ordered Cd0.25Zn0.75Te [No. 115], +1.6% biaxial strain in the (001) plane / r²SCAN / cell volume per atom: 31 A^3/atom
SrBaPI [No. 160] / PBEsol / cell volume per atom: 36 A^3/atom